r2SCAN meta-GGA run on gallium nitride (GaN) (space group P6₃mc), H_N at a c-type screw threading dislocation, b = [0001], line direction [0001], lowest-energy core found, one defect every 10.4 Å along the line (remark: not checked against measurements) finished: transition level above the bulk valence band (+1/0, at the core) = 1.15 eV, transition level above the bulk valence band (+2/0, in the bulk) = 1.68 eV